[r2SCAN+rVV10] free-standing 2H-MoS2 monolayer with Ga at the S site (remark: a lower bound, as the guest's own compounds aren't counted; not checked against measurements): neutral defect formation energy under Mo-rich conditions, with μ_Ga referenced to solid Ga = 2.06 eV, neutral defect formation energy under S-rich conditions, with μ_Ga referenced to solid Ga = 3.45 eV
[HSE06 hybrid DFT] Nb_W with an adjacent Se vacancy in freestanding single-layer 2H-WSe2 (remark: a lower bound, as the guest's own compounds aren't counted; not checked against measurements): neutral defect formation energy (W-rich, Nb from bcc Nb) = 0.95 eV, neutral defect formation energy (Se-rich, Nb from bcc Nb) = -0.02 eV
[rev-vdW-DF2] single Cl-for-S substitution in a freestanding 2H-WS2 monolayer strained in plane to εxx = εyy = +4% (remark: depends on the cell's size; a lower bound, as the guest's own compounds aren't counted; not checked against measurements): neutral dopant formation energy in W-rich conditions with Cl2(g) as the Cl reference = 0.03 eV, neutral dopant formation energy in S-rich conditions with Cl2(g) as the Cl reference = 1.21 eV
[r2SCAN+rVV10] CO_Se defect in free-standing single-layer 2H-MoSe2 (remark: not checked against measurements): formation energy when neutral (from graphite, O2 gas and solid Se) = 0.84 eV